Simulation summary

1. HfPdGe [F-43m]: AM05 K0 151 GPa
2. CuGaBr4 [I-4]: PET-OMAD-S+D3(BJ) (machine-learned potential) K0 19 GPa
3. MnGe2SeTe2 [P3m1]: DFT (LDA) (remark: not the ground state) K0 60 GPa
4. Zr3NiN [Cmcm]: DFT-PBEsol K0 169 GPa
5. Na4Br2IClF4 [Amm2]: SevenNet-l3i5 (machine-learned potential) K0 17 GPa
6. BaSrZnTeO6 [F-43m]: SevenNet-0 (machine-learned potential) K0 115 GPa
7. SnPb2SSe2 [P-3m1]: PET-OMAD-S (machine-learned potential) K0 50 GPa
8. MgLaNO [P4/mmm]: PET-OMAD-S (machine-learned potential) K0 165 GPa
9. InAl3N3Sb [Pm]: hybrid DFT (HSE06) K0 76 GPa
10. MgGa2Se3Te [P1]: SevenNet-0+D3(BJ) (machine-learned potential) K0 40 GPa
11. ordered Cd0.5Hg0.25Mg0.25Te [Pmm2]: MACE-MPA-0 (machine-learned potential) K0 34 GPa
12. TiGaTa2C4 [P2/m]: PET-MAD-S 1.6 (machine-learned potential) K0 273 GPa
13. Zr2HfTi3O2 [Imm2]: DFT-PBEsol K0 150 GPa
14. BaScZn4 [Pmmm]: PET-OMat-S (machine-learned potential) K0 43 GPa
15. Ti6Al2P [P-62m]: PET-OMat-S (machine-learned potential) K0 120 GPa
16. LaZnGa2Al4 [P4/mmm]: PET-MAD-S 1.6 (machine-learned potential) K0 80 GPa
17. ordered CaMg2Te0.5S2.5 [C2/m]: DFT-PBEsol K0 65 GPa
18. Li2SiTeO6 [R3]: DFT-PBEsol K0 92 GPa
19. ordered Na0.75Li0.25Cl0.75Br0.25 [P4/mmm]: DFT-PBEsol K0 26 GPa
20. TiMoN [Imma]: hybrid DFT (HSE06) K0 255 GPa
21. In2Al2PBi3 [P-4m2]: PET-OMAD-S (machine-learned potential) K0 43 GPa
22. Ba2CaPbS4 [P2/m]: DFT-PBEsol K0 53 GPa
23. HfMoS3Te [P3m1]: rVV10 K0 39 GPa
24. Hf2MnRh [P4/mmm]: DFT (r2SCAN) K0 189 GPa